Simulation summary

r²SCAN run on InNd₄Te₃ [I4/mmm] finished: average interband ε2 from 800 to 2500 nm = 18.1, volume-normalized absorption cross-section of a small spherical particle in water, averaged over λ = 700–1350 nm = 9.2 μm² per μm³, volume-normalized absorption cross-section of a small spherical particle in water, averaged over λ = 400–700 nm = 21.4 μm² per μm³
r²SCAN run on Au₃Pd₂Ba₃ [Cmcm] finished: average interband ε2 from 800 to 2500 nm = 22.0, volume-normalized absorption cross-section of a small spherical particle in water, averaged over λ = 700–1350 nm = 9.3 μm² per μm³, volume-normalized absorption cross-section of a small spherical particle in water, averaged over λ = 400–700 nm = 22.6 μm² per μm³
r²SCAN run on TaGe [Pnma] finished: average interband ε2 from 800 to 2500 nm = 29.9, volume-normalized absorption cross-section of a small spherical particle in water, averaged over λ = 700–1350 nm = 5.9 μm² per μm³, volume-normalized absorption cross-section of a small spherical particle in water, averaged over λ = 400–700 nm = 11.5 μm² per μm³
r²SCAN run on Ni₃YSi₂ [Imma] finished: average interband ε2 from 800 to 2500 nm = 25.9, volume-normalized absorption cross-section of a small spherical particle in water, averaged over λ = 700–1350 nm = 9.7 μm² per μm³, volume-normalized absorption cross-section of a small spherical particle in water, averaged over λ = 400–700 nm = 14.0 μm² per μm³